{"compound": "AlCo₂Ta₂Sb", "space_group": "I4̄2d, #122", "method": "DFT (r2SCAN)", "highest infrared-active longitudinal optical mode frequency [cm-1]": 359}
{"compound": "PbSbF₇", "space_group": "P1̄, #2", "method": "r2SCAN and r2SCAN+rVV10", "highest infrared-active longitudinal optical mode frequency [cm-1]": 696}
{"compound": "ZnAg₂F₄", "space_group": "Pbam, #55", "method": "DFT (r2SCAN)", "highest infrared-active longitudinal optical mode frequency [cm-1]": 426}
{"compound": "CuVP₂O₈", "space_group": "P2₁/m, #11", "method": "r2SCAN and HSE06", "highest infrared-active longitudinal optical mode frequency [cm-1]": 1266}
{"compound": "Nd₃WO₉B", "space_group": "P6₃, #173", "method": "DFT (r2SCAN)", "highest infrared-active longitudinal optical mode frequency [cm-1]": 1349}
{"compound": "Mn₂PO₄F", "space_group": "C2/c, #15", "method": "r2SCAN+U and HSE06", "highest infrared-active longitudinal optical mode frequency [cm-1]": 1133}
{"compound": "AlBa₂H₇", "space_group": "C2/c, #15", "method": "DFT (r2SCAN)", "highest infrared-active longitudinal optical mode frequency [cm-1]": 1552}
{"compound": "melilite-type ZnBa₂Ge₂O₇", "method": "DFT (r2SCAN)", "highest infrared-active longitudinal optical mode frequency [cm-1]": 847}
{"compound": "Bi₂Ge₂Te₅", "space_group": "R3m, #160", "method": "r2SCAN and r2SCAN+rVV10", "highest infrared-active longitudinal optical mode frequency [cm-1]": 182}
{"compound": "AlYS₃", "space_group": "Pnma, #62", "method": "DFT (r2SCAN)", "highest infrared-active longitudinal optical mode frequency [cm-1]": 421}
{"compound": "Ga₄SiO₈", "space_group": "C2/m, #12", "method": "DFT (r2SCAN)", "highest infrared-active longitudinal optical mode frequency [cm-1]": 949}
{"compound": "Rb2In2B2P4O16(OH)2", "space_group": "P-1", "method": "DFT (r2SCAN)", "highest infrared-active longitudinal optical mode frequency [cm-1]": 3675}